compound; symmetry; system; functional; remark; result
Al2O3; Pm; Sn substituting for Al (site 6 of 6), 1 in 12; r2SCAN; -; "net spin moment of the cell 1 μB; largest spin moment on one atom 0.194 μB"
KNaTeBr6; P312; neutral Na interstitial, 27-atom cell; TASK; -; "net spin moment of the cell 1 μB; largest spin moment on one atom 0.136 μB"
vanadium pentoxide; P2_1/c; -; r2SCAN+D3(BJ); doubtful; hole mass (harmonic mean over directions) 2.241 m_e
Sc6Sn2Si(10-10) surface; P-62m; 13.3 Å film; PBEsol; -; density of states within about 0.2 eV of the Fermi level 1.598 states/eV per atom
ScAlN2; P4mm; neutral Al vacancy (site 1 of 3), 48-atom cell, from the pure elements; PBEsol; -; formation energy 6.87 eV
Ba3Au4Cu2(001) surface; C2/m; 8.7 Å film; r2SCAN; -; surface energy 0.52 J/m2
Cs2La2SSe3; P3m1; -; PET-OMat-S (machine-learned potential); -; "shear modulus (Hill average) 17.31 GPa; Young's modulus (Hill average) 43.85 GPa; elastic constant C11 57.05 GPa; elastic constant C12 20.64 GPa; elastic constant C13 18.39 GPa; elastic constant C33 53.17 GPa"
V6CrGe; Pm-3; neutral V vacancy, 32-atom cell, from the pure elements; r2SCAN+rVV10; -; formation energy 3.23 eV